Relaxed structures from a DFT study of the step SiHCl3(g) → SiHCl2* + Cl* (at two bonded surface atoms (bare Ge and bare Ge)) on otherwise H-covered Si(110)

They can include metastable forms, forms that only their symmetry keeps from distorting, and reference structures, such as a clean host or a free molecule. Many lattices were held, and may come from another functional. Learned potentials proposed many of the starting structures, and made any amorphous part.

A slab (3 Cl, 2 Ge, 23 H and 59 Si atoms), relaxed in r2SCAN+rVV10 with the first 24 atoms held:
87
Lattice="11.5311 0 0 0 10.8716 0 0 0 22" pbc="T T F"
H 0 0.499 4.75
H 3.844 0.499 4.75
H 7.687 0.499 4.75
H 1.922 3.578 4.75
H 5.766 3.578 4.75
H 9.609 3.578 4.75
H 0 5.934 4.75
H 3.844 5.934 4.75
H 7.687 5.934 4.75
H 1.922 9.014 4.75
H 5.766 9.014 4.75
H 9.609 9.014 4.75
Si 0 1.359 5.967
Si 3.844 1.359 5.967
Si 7.687 1.359 5.967
Si 1.922 2.718 5.967
Si 5.766 2.718 5.967
Si 9.609 2.718 5.967
Si 0 6.795 5.967
Si 3.844 6.795 5.967
Si 7.687 6.795 5.967
Si 1.922 8.154 5.967
Si 5.766 8.154 5.967
Si 9.609 8.154 5.967
Si 7.682 0.001 7.88
Si 1.925 4.078 7.878
Si 5.765 4.074 7.888
Si 9.608 4.076 7.875
Si 0 5.432 7.874
Si 3.846 5.435 7.879
Si 7.686 5.432 7.873
Si 1.923 9.513 7.879
Si 5.765 9.511 7.882
Si 9.608 9.52 7.873
Si 0.003 10.869 7.874
Si 3.846 10.87 7.876
Si 0.003 1.359 9.786
Si 3.848 1.355 9.797
Si 7.681 1.355 9.802
Si 1.926 2.713 9.791
Si 5.765 2.721 9.821
Si 9.608 2.705 9.783
Si 3.844 6.799 9.793
Si 7.692 6.803 9.777
Si 11.525 6.799 9.783
Si 1.919 8.152 9.795
Si 5.767 8.156 9.805
Si 9.609 8.163 9.785
Si 0.003 0.005 11.702
Si 7.683 0.003 11.727
Si 1.915 4.088 11.694
Si 5.771 4.119 11.726
Si 9.61 4.058 11.693
Si 7.71 5.44 11.683
Si 11.518 5.431 11.688
Si 3.836 5.452 11.718
Si 1.91 9.503 11.719
Si 5.777 9.49 11.749
Si 9.613 9.524 11.702
Si 3.846 10.835 11.696
Ge 3.81 1.43 13.586
Si 11.517 1.357 13.617
Si 9.616 2.712 13.617
Si 1.843 2.763 13.627
Si 3.825 6.811 13.633
Si 7.73 6.791 13.589
Si 11.523 6.782 13.598
Si 1.895 8.136 13.627
Si 9.627 8.153 13.599
Si 7.718 1.352 13.651
Ge 5.816 2.783 13.72
Si 5.788 8.101 13.658
H 0 0.492 14.833
H 1.834 3.644 14.828
H 9.645 3.604 14.811
H 3.764 5.906 14.821
H 7.829 5.896 14.78
H 11.504 5.912 14.812
H 1.828 8.981 14.849
H 9.623 9.011 14.821
H 7.722 0.475 14.856
H 5.847 8.95 14.879
Cl 3.815 0.142 15.373
H 5.904 5.354 15.843
Si 5.786 3.885 15.856
Cl 7.368 3.164 16.946
Cl 4.058 3.459 16.868

A slab (3 Cl, 2 Ge, 23 H and 59 Si atoms), relaxed in rev-vdW-DF2 with the first 24 atoms held:
87
Lattice="11.5311 0 0 0 10.8716 0 0 0 22" pbc="T T F"
H 0 0.499 4.75
H 3.844 0.499 4.75
H 7.687 0.499 4.75
H 1.922 3.578 4.75
H 5.766 3.578 4.75
H 9.609 3.578 4.75
H 0 5.934 4.75
H 3.844 5.934 4.75
H 7.687 5.934 4.75
H 1.922 9.014 4.75
H 5.766 9.014 4.75
H 9.609 9.014 4.75
Si 0 1.359 5.967
Si 3.844 1.359 5.967
Si 7.687 1.359 5.967
Si 1.922 2.718 5.967
Si 5.766 2.718 5.967
Si 9.609 2.718 5.967
Si 0 6.795 5.967
Si 3.844 6.795 5.967
Si 7.687 6.795 5.967
Si 1.922 8.154 5.967
Si 5.766 8.154 5.967
Si 9.609 8.154 5.967
Si 0.003 0.001 7.888
Si 3.846 0.002 7.892
Si 7.682 0.004 7.894
Si 1.925 4.074 7.892
Si 5.764 4.07 7.903
Si 9.608 4.073 7.889
Si 0 5.435 7.888
Si 3.846 5.439 7.893
Si 7.685 5.435 7.886
Si 1.924 9.51 7.893
Si 5.765 9.508 7.897
Si 9.608 9.518 7.886
Si 0.004 1.358 9.812
Si 3.848 1.351 9.828
Si 7.681 1.353 9.829
Si 1.926 2.716 9.819
Si 9.607 2.707 9.809
Si 3.844 6.796 9.821
Si 7.692 6.8 9.803
Si 11.525 6.796 9.809
Si 1.919 8.154 9.821
Si 5.767 8.158 9.833
Si 9.61 8.164 9.811
Si 5.764 2.724 9.85
Si 0.003 0.01 11.742
Si 1.915 4.084 11.736
Si 9.61 4.052 11.733
Si 7.711 5.444 11.723
Si 11.516 5.434 11.728
Si 9.614 9.52 11.741
Si 3.845 10.833 11.74
Si 7.685 0.006 11.765
Si 5.77 4.118 11.768
Si 3.834 5.458 11.761
Si 1.907 9.496 11.761
Si 5.779 9.485 11.789
Si 7.733 6.789 13.645
Si 7.722 1.341 13.71
Ge 3.805 1.423 13.655
Si 11.514 1.351 13.676
Si 9.615 2.716 13.676
Si 1.837 2.77 13.689
Si 3.826 6.81 13.692
Si 11.522 6.774 13.657
Si 1.892 8.138 13.688
Si 5.791 8.107 13.716
Si 9.629 8.159 13.657
Ge 5.819 2.784 13.781
H 7.834 5.875 14.837
H 7.729 0.443 14.917
H 11.527 0.466 14.894
H 9.643 3.628 14.872
H 1.825 3.67 14.891
H 3.767 5.886 14.88
H 11.5 5.882 14.872
H 1.82 9.006 14.91
H 5.853 8.978 14.937
H 9.626 9.039 14.881
Cl 3.809 0.124 15.458
Si 5.791 3.896 15.931
H 5.92 5.377 15.938
Cl 7.383 3.146 17.025
Cl 4.049 3.467 16.954

A slab (3 Cl, 2 Ge, 23 H and 59 Si atoms), relaxed in PBEsol with the first 24 atoms held:
87
Lattice="11.5311 0 0 0 10.8716 0 0 0 22" pbc="T T F"
H 0 0.499 4.75
H 3.844 0.499 4.75
H 7.687 0.499 4.75
H 1.922 3.578 4.75
H 5.766 3.578 4.75
H 9.609 3.578 4.75
H 0 5.934 4.75
H 3.844 5.934 4.75
H 7.687 5.934 4.75
H 1.922 9.014 4.75
H 5.766 9.014 4.75
H 9.609 9.014 4.75
Si 0 1.359 5.967
Si 3.844 1.359 5.967
Si 7.687 1.359 5.967
Si 1.922 2.718 5.967
Si 5.766 2.718 5.967
Si 9.609 2.718 5.967
Si 0 6.795 5.967
Si 3.844 6.795 5.967
Si 7.687 6.795 5.967
Si 1.922 8.154 5.967
Si 5.766 8.154 5.967
Si 9.609 8.154 5.967
Si 7.682 0.001 7.881
Si 1.925 4.077 7.879
Si 5.765 4.072 7.89
Si 9.608 4.076 7.877
Si 0 5.432 7.875
Si 3.846 5.435 7.879
Si 7.686 5.432 7.874
Si 1.924 9.512 7.88
Si 5.765 9.51 7.883
Si 9.608 9.519 7.874
Si 0.003 10.869 7.875
Si 3.846 10.871 7.878
Si 0.003 1.359 9.788
Si 3.848 1.354 9.8
Si 7.681 1.354 9.804
Si 1.926 2.713 9.794
Si 5.765 2.721 9.824
Si 9.607 2.705 9.785
Si 3.844 6.797 9.795
Si 7.691 6.802 9.78
Si 11.525 6.798 9.785
Si 1.919 8.151 9.796
Si 5.767 8.155 9.806
Si 9.609 8.162 9.788
Si 0.003 0.005 11.705
Si 7.684 0.002 11.729
Si 1.917 4.085 11.7
Si 5.77 4.115 11.731
Si 9.61 4.057 11.698
Si 7.709 5.44 11.689
Si 11.519 5.431 11.693
Si 3.836 5.451 11.721
Si 1.909 9.499 11.722
Si 5.778 9.488 11.749
Si 9.612 9.521 11.706
Si 3.845 10.832 11.7
Ge 3.806 1.417 13.601
Si 11.514 1.356 13.622
Si 9.615 2.713 13.622
Si 1.843 2.76 13.636
Si 3.828 6.808 13.636
Si 7.726 6.791 13.597
Si 11.524 6.782 13.606
Si 1.899 8.135 13.633
Si 9.626 8.151 13.606
Si 7.72 1.35 13.655
Ge 5.814 2.774 13.723
Si 5.786 8.104 13.659
H 11.526 0.481 14.848
H 9.638 3.612 14.831
H 3.779 5.892 14.836
H 7.813 5.886 14.801
H 11.505 5.9 14.828
H 9.623 9.021 14.837
H 7.727 0.465 14.873
H 1.842 3.646 14.852
H 1.844 8.999 14.862
H 5.832 8.973 14.886
Cl 3.803 0.12 15.38
Si 5.788 3.899 15.848
H 5.897 5.386 15.822
Cl 7.383 3.199 16.947
Cl 4.063 3.466 16.878
